First-principles data

## In<sub>3</sub>Zr, (100) slab, thickness ~11 Å, Mg replacing the outermost In atoms
r2SCAN results
DOS near E<sub>F</sub> (about ±0.2 eV): 0.817 states/eV per atom

## Mg2C3 (C2/m)
HSE06 results
calculated band-gap energy: 2.3 eV

## orthorhombic IrRuO<sub>4</sub> (Cmmm), neutral O<sub>i</sub> defect, supercell of 24 atoms
PBEsol results
DOS near E<sub>F</sub> (about ±0.4 eV): 0.524 states/eV per atom

## tetragonal YCa<sub>3</sub> (001) (P4/nmm), film 21.5 angstroms in thickness
HSE06 results
work function Φ: 2.8 eV

## monoclinic Ir<sub>2</sub>PdSi<sub>2</sub> (C2/m)
BEEF-vdW results
DOS near E<sub>F</sub> (about ±0.4 eV): 0.464 states/eV per atom

## Sc4SiSe3 (I4/mmm), (100) surface, 8.1 Å film
SevenNet-0 (machine-learned potential) results
γ<sub>surf</sub>: 0.6 J m-2

## trigonal VZr<sub>6</sub>Sb<sub>2</sub> (P31m), neutral Vac<sub>Zr</sub> defect (11-fold site), pure-element reservoirs, 27-atom supercell
HSE06 results
remark: doubtful: it includes the strain energy of another functional's geometry
energy of formation: 2.9 eV

## monoclinic Rh<sub>2</sub>K<sub>2</sub>SeS<sub>3</sub> (Cm)
PBEsol results
calculated band-gap energy: 0.9 eV